Computed values

Task: estimate the hybrid DFT (HSE06) result for the (11$\bar{2}$0) face of rhombohedral Ti$_2$CAs (space group R$\bar{3}$m) (9.5 Å film).
Answer: electronic density of states near the Fermi level (within about 0.2 eV) 0.333 states/eV per atom

Task: estimate the OFR2 result for the (001) face of monoclinic La$_3$Pt$_2$Si$_4$ (space group C2/m) (8.3 Å film).
Answer: electronic density of states near the Fermi level (within about 0.2 eV) 0.836 states/eV per atom